crystal & symmetry & system & theory & remark & isotropic ⁹¹Zr hyperfine coupling a [MHz] \\
\hline
baddeleyite (O$_2$Zr) & - & $\mathrm{O_{i}}$ defect, charge +1, spin 1/2, about C1 symmetry, nucleus: Zr with 8 O at 2.10 to 2.30 Å, 2.19 Å from the atom with the most spin & PBEsol on HSE06 geometries & this charge is never the stable one; the isotropic part is numerically unsure by about 3 MHz; the isotropic part lacks core polarization & 7.08 \\
ordered Hf$_{0.5}$Zr$_{0.5}$O$_2$ & Pc, monoclinic & $\mathrm{Al_{Hf}}$–$\mathrm{V_{O}}$ pair, polar orthorhombic phase, Hf and Zr in alternate (001) planes, charge +2, spin 1/2, on the O site with 2 Hf and 2 Zr at a mean 2.19 Å, about C1 symmetry, nucleus: Zr with 6 O at 2.01 to 2.23 Å, 3.22 Å from the atom with the most spin & DFT-HSE06 & the isotropic part is numerically unsure by about 3 MHz; the isotropic part lacks core polarization & 3.18 \\